DFT results

1. RuFe (Cmmm), at 16 GPa: GGA-PBE longest distance from Fe to its first shell of neighbours 2.976 Å, change in volume -6.397 %